DFT results

formula & system & method & remark & result \\
\hline
amorphous ternary oxide containing indium and zinc in a mole ratio of 1 to 2 & O atom (bonded to 1 In and 3 Zn; 3.40 Å from the defect) at an O vacancy with one H 2.6 Å away (charge -1; as H on metal; the missing O was bonded to 2 In and 1 Zn; the metals nearest to the vacant site are Zn at 1.7 Å, In at 1.7 Å, In at 1.9 Å, In at 3.2 Å and Zn at 3.7 Å) & r2SCAN & such values missed their lab check; a learned potential made the glass; metals trap two of the electrons, and in HSE06 such forms are almost never as stable as charge +1; the sign means little, as η is near 1 & ¹⁷O quadrupolar coupling constant C_Q 2.59 MHz; electric field gradient asymmetry parameter 0.96 \\
amorphous ternary oxide containing gallium and zinc in a mole ratio of 1 to 1 & O atom (bonded to 2 Ga and 1 Zn; 2.93 Å from the defect) at an O vacancy (charge 0; the missing O was bonded to 2 Ga and 1 Zn; nearest metals Ga at 1.5 Å, Ga at 1.7 Å, Zn at 2.5 Å, Ga at 3.5 Å and Ga at 3.8 Å) & r2SCAN & such values missed their lab check; a learned potential made the glass & ¹⁷O quadrupolar coupling constant C_Q 4.86 MHz; electric field gradient asymmetry parameter 0.21 \\
amorphous multicomponent oxide with In, Ga and Zn cations in a mole ratio of 2:3:1 & O atom (bonded to 3 In and 1 Ga; to 2 In, 1 Ga and 1 Zn without the defect; 3.73 Å from the defect) at interstitial H (charge -1; as a hydroxyl; nearest metals Ga at 2.5 Å, In at 2.6 Å, In at 2.7 Å, In at 3.0 Å and In at 3.2 Å) & LAK on r2SCAN geometries & such values missed their lab check; a learned potential made the glass; it may ionize in a larger cell; metals trap two of the electrons, and in HSE06 such forms are almost never as stable as charge +1 & ¹⁷O quadrupolar coupling constant C_Q 2.89 MHz \\
amorphous ternary oxide containing indium and gallium in a mole ratio of 2 to 1 & O atom (bonded to 2 In and 1 Ga; 2.71 Å from the defect) at interstitial H (charge -1; as H on metal; nearest metals In at 1.8 Å, In at 2.0 Å, Ga at 2.4 Å, Ga at 3.3 Å and Ga at 3.6 Å) & r2SCAN & such values missed their lab check; a learned potential made the glass; usually not the lowest form at this charge & ¹⁷O quadrupolar coupling constant C_Q 4.97 MHz; electric field gradient asymmetry parameter 0.40 \\
amorphous ternary oxide containing indium and zinc in a mole ratio of 5 to 1 & O atom (bonded to 3 In and 1 Zn; 3.89 Å from the defect) at an O vacancy with one H 4.1 Å away (charge +1; as H on metal; the missing O was bonded to 4 In; the metals nearest to the vacant site are In at 2.2 Å, In at 2.3 Å, In at 2.5 Å, In at 2.7 Å and Zn at 2.9 Å) & HSE06 on r2SCAN geometries & such values missed their lab check; a learned potential made the glass & ¹⁷O quadrupolar coupling constant C_Q 1.98 MHz \\
amorphous In-Ga-Zn oxide (In:Ga:Zn = 1:4:1) & O atom (bonded to 1 In, 1 Ga and 1 Zn; 3.59 Å from the defect) at an O vacancy holding one H (charge -1; as H on metal; the missing O was bonded to 1 In, 1 Ga and 1 Zn; nearest metals Ga at 1.5 Å, In at 1.8 Å, Zn at 2.3 Å, In at 3.4 Å and Ga at 3.6 Å) & LAK on r2SCAN geometries & such values missed their lab check; a learned potential made the glass; metals trap two of the electrons, and in HSE06 such forms are almost never as stable as charge +1 & ¹⁷O quadrupolar coupling constant C_Q 4.77 MHz \\
amorphous In-Ga-Zn oxide (In:Ga:Zn = 3:2:1) & O atom (bonded to 1 In, 1 Ga and 1 Zn; 2.79 Å from the defect) at an O vacancy holding one H (charge +1; as H on metal; the missing O was bonded to 1 Ga and 3 Zn; nearest metals Ga at 1.8 Å, Zn at 2.1 Å, Zn at 2.4 Å, Zn at 2.5 Å and In at 3.2 Å) & LAK on r2SCAN geometries & such values missed their lab check; a learned potential made the glass & ¹⁷O quadrupolar coupling constant C_Q 3.35 MHz \\
amorphous ternary oxide containing indium and gallium in a mole ratio of 1 to 5 & O atom (bonded to 2 In and 2 Ga; 2.77 Å from the defect) at interstitial H (charge -1; as H on metal; nearest metals Ga at 1.6 Å, Ga at 2.1 Å, In at 2.9 Å, Ga at 3.0 Å and Ga at 3.0 Å) & HSE06 on r2SCAN geometries & such values missed their lab check; a learned potential made the glass; usually not the lowest form at this charge & ¹⁷O quadrupolar coupling constant C_Q -2.13 MHz \\